Simulation summary

[TASK] KBaHgSb (space group No. 215): onset of strong absorption (10 per μm) = 1.953 eV, reflectance at 589 nm = 44.09 %, refractive index at 589 nm = 4.601, refractive index at 193 nm = 1.892, extinction coefficient at 193 nm = 1.125
[MS1] ScSeCl (space group Pmmn): onset of strong absorption (10 per μm) = 2.917 eV, reflectance at 589 nm = 21.06 %, refractive index at 589 nm = 2.696, extinction coefficient at 589 nm = 0.002, refractive index at 193 nm = 1.511, extinction coefficient at 193 nm = 1.439
[GW (G0W0@HSE06)] OII-hafnia, uniaxially strained by +1% along [010]: onset of strong absorption (10 per μm) = 6.867 eV, reflectance at 589 nm = 14.01 %, refractive index at 589 nm = 2.196, extinction coefficient at 589 nm = 0.000, refractive index at 193 nm = 2.744, extinction coefficient at 193 nm = 0.037; vs measured: unstrained HfO2 (phase not stated): refractive index 1.95 (infrared)
[rev-vdW-DF2] VNbO5 (space group No. 129): onset of strong absorption (10 per μm) = 2.478 eV, reflectance at 589 nm = 24.50 %, refractive index at 589 nm = 2.953, extinction coefficient at 589 nm = 0.135, refractive index at 193 nm = 1.976, extinction coefficient at 193 nm = 1.409
[HSE] Rb2KCu3P2 (space group No. 166): onset of strong absorption (10 per μm) = 2.784 eV, reflectance at 589 nm = 21.01 %, refractive index at 589 nm = 2.693, extinction coefficient at 589 nm = 0.003, refractive index at 193 nm = 1.243, extinction coefficient at 193 nm = 1.218
[r²SCAN] CaSn2S3 (space group No. 164), at 1.5 gigapascals: onset of strong absorption (10 per μm) = 2.019 eV, reflectance at 589 nm = 38.29 %, refractive index at 589 nm = 4.168, extinction coefficient at 589 nm = 0.554, refractive index at 193 nm = 1.143, extinction coefficient at 193 nm = 2.054
[r²SCAN] Sr3PbTi2O9 (space group P-3m1): onset of strong absorption (10 per μm) = 3.594 eV, reflectance at 589 nm = 16.76 %, refractive index at 589 nm = 2.386, extinction coefficient at 589 nm = 0.000, refractive index at 193 nm = 1.966, extinction coefficient at 193 nm = 1.120
[HSE] NaCuC2 (space group No. 123): onset of strong absorption (10 per μm) = 3.239 eV, reflectance at 589 nm = 10.94 %, refractive index at 589 nm = 1.989, extinction coefficient at 589 nm = 0.000, refractive index at 193 nm = 1.556, extinction coefficient at 193 nm = 0.750
[GGA-PBEsol] barium indate (space group No. 46): onset of strong absorption (10 per μm) = 3.011 eV, reflectance at 589 nm = 17.06 %, refractive index at 589 nm = 2.379, extinction coefficient at 589 nm = 0.236, refractive index at 193 nm = 2.250, extinction coefficient at 193 nm = 1.073
[DD-r2SCANH] Bi2TeO6 (space group No. 64): onset of strong absorption (10 per μm) = 4.427 eV, reflectance at 589 nm = 14.69 %, refractive index at 589 nm = 2.243, extinction coefficient at 589 nm = 0.000, refractive index at 193 nm = 3.047, extinction coefficient at 193 nm = 0.871
[GGA-PBEsol] Bi2LaGaO6 (space group No. 146), with the lattice vectors of Bi2LaAlO6: onset of strong absorption (10 per μm) = 3.045 eV, reflectance at 589 nm = 22.10 %, refractive index at 589 nm = 2.775, extinction coefficient at 589 nm = 0.000, refractive index at 193 nm = 1.899, extinction coefficient at 193 nm = 1.691
[r²SCAN] CaGaNO (space group Pca21): onset of strong absorption (10 per μm) = 4.312 eV, refractive index at 589 nm = 2.158, refractive index at 193 nm = 2.391, extinction coefficient at 193 nm = 0.908